Computed values

* SiSn in P-6m2, -2% biaxial strain in the (0001) plane: M06-SX theoretical bandgap 0.56 eV
* Y$_3$CuZn$_2$ in No. 164, at the lattice parameters of Y$_3$AuZn$_2$: HSE12s theoretical bandgap 0.00 eV
* SrAl$_2$S$_4$ (strontium thioaluminate) in No. 97, -0.8% biaxial strain parallel to (110): DFT-HSE06 theoretical bandgap 4.94 eV
* Mg$_2$CdZnTeSe$_3$ in No. 25: DFT-HSE06 theoretical bandgap 2.26 eV
* stannite-type AZTS, +0.5% biaxial strain parallel to (110): DFT-HSE06 theoretical bandgap 1.38 eV
* Ba$_2$LaAsO$_6$ in No. 225: DFT-PBEsol theoretical bandgap 3.61 eV
* Nb$_2$As in No. 139: DFT-HSE06 theoretical bandgap 0.00 eV
* AgCaYF6 in P3: DFT-r2SCAN theoretical bandgap 4.09 eV
* VMoSe2Te2 in P-6m2: r2SCAN+rVV10 (remark: doubtful: the gap is so narrow that the bands may be crossed or inverted) theoretical bandgap 0.13 eV
* La$_7$Tl in No. 225: DFT-HSE06 theoretical bandgap 0.00 eV
* BaAgGe$_3$ in No. 42: DFT-HSE06 theoretical bandgap 0.00 eV
* TaAu$_5$ in No. 189: DFT-HSE06 theoretical bandgap 0.00 eV
* Hg$_3$PbSe$_4$ in No. 215: GAM theoretical bandgap 0.39 eV
* AuAsO$_2$ in No. 11, +0.8% biaxial strain parallel to (001): DFT (LDA) theoretical bandgap 1.25 eV
* Y$_2$CN$_2$O$_2$ in No. 194: DFT-PBEsol theoretical bandgap 3.88 eV
* O1-nickel(IV) oxide, sheared by +1.5% between the [11$\bar{2}$0] and [0001] axes: r2SCAN+D3(BJ) theoretical bandgap 1.31 eV